EAM (force field) predicts that Ag₅Al₄ (space group Immm) has a compression modulus of 107 GPa.